We ran PBE0-1/3 on neutral arsenic on the aluminum site (AsAl) (site 2 of 5) in monoclinic Al5NAs4 (space group #8) (supercell size: 50 atoms) (remark: doubtful) and found that its computed maximum bandgap in the neighbourhood of the Fermi energy is 1.508 eV and its computed HOMO-LUMO energy gap ΔEHL is 1.508 eV.

When a two-dimensional (2D) nanosheet of rhombohedral NiSeS (space group #166) (number of layers: 1) is calculated with OFR2, the WF is 4.94 eV.

When orthorhombic Fe5CoPd4 (space group #47) is calculated with EAM (force field), the Debye characteristic temperature from elastic data is 322.8 K.

We ran PBEsol+D3(BJ) on monoclinic MgCd2STe2(010) (space group #8) (4.4-Å-thick slab) and found that its E_vac − E_VBM is 5.75 eV.

When Pt substituting for Pd (site 1 of 7) in Mo3Pd13 (space group Amm2) (1 in 26) is calculated with OFR2, the electronic density of states near the Fermi level (within about 0.4 eV) is 0.926 states/eV per atom.

We ran r2SCAN on BaCa2Au2 (space group I4/mmm) and found that its enthalpy of formation is -0.65 eV per atom.

We ran LDA on a neutral gold vacancy defect (VAu) (10-fold site) in tetragonal Au5AgSb (space group #123) (supercell size: 28 atoms) and found that its electronic density of states near the Fermi level (within about 0.4 eV) is 0.358 states/eV per atom.

When NiAs-type molybdenum mononitride is calculated with r2SCAN, the lattice parameter along the a axis is 2.846 angstrom, the c lattice constant is 5.677 angstrom, the density ρ is 9.169 g cm⁻³, the avg. NN distance rNN is 2.171 angstrom and the mean separation ⟨d⟩ between molybdenum and its 6 closest neighbors is 2.171 angstrom. As measured, MoN (hexagonal) has a density of 9.18 g/cm³ (theoretical density).